## bare ruthenium (0001) substrate, band of the Ru-C stretch of CH bonded to two C and Ru (mixed with the skeletal bend at CH bonded to two C and Ru; one mode per cell) at the reacting site before the step C5H5* → C5H4* + H* (earlier: Cp is adsorbed alone), 1.0 nm² per periodic cell
rev-vdW-DF2 results
remark: not checked against measurements
IR band intensity per simulation cell (electric field along the surface normal): 0.0 km/mol

## 2×1 Si(001) surface (clean except at the reaction site), band of the Si-H stretch of SiH bonded to two Si and Sn (one mode per cell) at the reacting site before the step H* + H* → H2(g) (at the two atoms of one dimer (Si-H and Sn-H)), 2.4 nm² per periodic cell
rev-vdW-DF2 results
remark: not checked against measurements
IR band intensity per simulation cell (electric field along the surface normal): 10 km/mol

## α-cristobalite SiO2(101) surface with 4.9 single silanol groups per nm², band of the symmetric Hf-C stretch of CH bonded to two C and Hf (mixed with the skeletal bend at Hf bonded to five C and three O; one mode per cell) at the reacting site before the step O-Hf(C5H5)(OH)2* + H2O → O-Hf(OH)3* + CpH (earlier: HfCp(NMe2)3 binds at O-H and loses NMe2 as HNMe2, then H2O replaces the grafted group's NMe2 with OH, releasing HNMe2 (twice)), 1.6 nm² per periodic cell
r2SCAN+rVV10 results
remark: not checked against measurements; less sure, as it couples to atoms that were held
IR band intensity per simulation cell (electric field along the surface normal): 11 km/mol

## hydroxylated m-HfO2(-111) surface (OH coverage: 2.3 nm⁻² terminal, 2.3 nm⁻² bridging), band of the Hf-O stretch of OH bonded to two Hf (the lower in wavenumber of 2 such; one mode per cell) at the reacting site after the step O-H* + HfBr4 → O-HfBr3* + HBr, 1.3 nm² per periodic cell
r2SCAN+rVV10 results
remark: not checked against measurements; the product may have lower forms; less sure, as it couples to atoms that were held
IR band intensity per simulation cell (electric field along the surface normal): 6.0 km/mol